* AuSc₄TeSe₂ (space group P2/m): r2SCAN states at the Fermi level 0.58 per eV per atom